Computed values

Task: estimate the r²SCAN result for Be15Al4O21 (P31m).
Answer: crystallographic density Dx 3.25 g/cc, energy relative to the most stable decomposition products 53 meV per atom and atomisation energy per atom 6.29 eV atom⁻¹

Task: estimate the r2SCAN+rVV10 result for the (0001) facet of AcO (P3m1).
Answer: surface formation energy 0.6 J m-2